Simulation summary

DD-r²SCANH with spin-orbit coupling predicts that ZnAlTaO₅ in Cc, #9 has a difference between the lowest direct and fundamental band gaps (E_dir − Eg) in DD-r2SCANH of 0.15 eV. r²SCAN+rVV10 gives HfGeS in P4/nmm, #129 a surface energy weighted by Wulff facet area fractions of 1.08 J/m2, a dominant facet family's share of the equilibrium crystal shape (ECS) area of 39 %, a particle flatness (Wulff model) of 1.64, an elongation of the crystal's equilibrium form of 1, a degree of sphericity of the equilibrium crystal habit of 0.88 and an E_form (5 nm NP) of -1.073 eV atom⁻¹. HSE06, as a correction to r²SCAN+rVV10 predicts that a Zn₂Ni(BF₄)₂F₆(0001) slab in R3̄, #148 has a HSE06 ionization potential of 12.38 eV and an electron affinity χ calculated with HSE06 of 9.02 eV. r²SCAN predicts that a Ce₂ZrO₆(111̄) slab in C2/c, #15 has a surface energy per unit area of 1.08 J/m2. r²SCAN gives Y5AgAlBi in Fmmm a shear modulus μ of 30 GPa and an E-modulus of 76 GPa. r²SCAN gives Tl2Ir2O7 in P3121 a net magnetic moment μ of 0.14 μB per atom. r²SCAN+U+rVV10 predicts that the (131) surface plane of barium cuprate (BaCuO₂) in Cmcm, #63 has a surface energy per unit area of 0.96 J/m2. r²SCAN gives a La₂BeGeO₆(111) slab in Fm3̄m, #225 a surface energy per unit area of 0.94 J/m2. r²SCAN+rVV10 gives an InGaAs₂(010) slab in Pmn2₁, #31 a surface energy per unit area of 0.75 J/m2. r²SCAN gives WSi₂O₇ in P4bm, #100 a density ρ of 3.89 g cm⁻³, an energy above the convex hull of competing phases of 42 meV/atom and a cohesion energy of 6.41 eV atom⁻¹. r²SCAN predicts that YTi₃₀C₃₁ in R3̄, #148 has an enthalpy of formation of -0.93 eV atom⁻¹. r²SCAN gives Mo₃C₂ in Pnma, #62 a net magnetic moment μ of 0.00 μB per atom.